Simulation summary

1. interstitially C-doped Σ9 (114)[1-10] symmetric tilt GB of bcc Mo, C at one atom per 0.21 nm² of GB, loading along the GB normal at 0 K, no Poisson relaxation, 36-site bicrystal cell, narrowest dimension 4.5 Å, GB separation 14 Å, strain from clean bicrystal length L<sub>0</sub>, σ > 0 in tension: r²SCAN normal stress (at 0% strain) -4.5 GPa, normal stress (at 3% strain) 7.9 GPa, normal stress (at 6% strain) 17.9 GPa, normal stress (at 9% strain) 25.5 GPa, normal stress (at 12% strain) 31.3 GPa, normal stress (at 15% strain) 35.3 GPa
2. Σ3 (111)[1-10] symmetric tilt grain boundary in bcc W, elongated normal to the grain boundary at 0 K with transverse dimensions constrained, 30-site bicrystal of least width 4.5 Å, boundaries separated by 14 Å, 450 eV plane-wave cutoff, strain based on the clean bicrystal's length, positive values tensile: PBEsol (remark: not fully relaxed) normal stress (at 24% strain) 31.2 GPa